When chalcopyrite AgAlSe2 in I-42d is calculated with HSE, the average electron effective mass is 0.16 mₑ.
When C14H14N4O4 in P-1 (+1.5% biaxial strain in the (001) plane) is calculated with HSE06+D3(BJ) (remark: doubtful), the average electron effective mass is 2.78 mₑ.